Calculated properties

At the PBEsol level, ZrO2 in the antipolar Pbca phase with Sc substituting on 6.25% of cation sites and O-site vacancies on 1.56% (compensating) plus 3.12% (uncompensated) of O sites (0 GPa, Zr30Sc2O61 quasirandom supercell, single configuration) (remark: not checked against measurements) shows a smallest pseudocubic lattice constant of 5.021 Å, a middle pseudocubic lattice parameter of 5.060 Å and a maximum pseudocubic lattice parameter of 5.234 Å.
At the LDA level, tetragonal (P42/nmc) Hf0.5Zr0.5O2 with Ta on 12.5% of the cation sites and N on 6.25% of the anion sites (stress-free, one quasi-random Hf14Zr14Ta4O60N4 cell) (remark: not checked against measurements; the tetragonal cell is distorted, and is tetragonal only on average) shows a smallest pseudocubic lattice constant of 5.005 Å, a middle pseudocubic lattice parameter of 5.033 Å and a maximum pseudocubic lattice parameter of 5.122 Å.
According to r²SCAN+rVV10, antipolar orthorhombic (Pbca) HfO2 with S on 6.25% of the anion sites (variable-cell relaxation to zero stress, Hf32O60S4 supercell) (remark: not checked against measurements) has a smallest pseudocubic lattice constant of 5.040 Å, a middle pseudocubic lattice parameter of 5.101 Å and a maximum pseudocubic lattice parameter of 5.299 Å.
At the LDA level, Zn-substituted polar orthorhombic ZrO2 with Zn on 3.12% of cation sites and 1.56% of the O sites vacant to compensate it (polar-phase (111) in-plane lattice, ε_∥ = +2%, this phase in its lowest-energy epitaxial orientation, single quasirandom Zr31ZnO63 supercell) (remark: not checked against measurements) shows a smallest pseudocubic lattice constant of 5.055 Å, a middle pseudocubic lattice parameter of 5.069 Å and a maximum pseudocubic lattice parameter of 5.253 Å.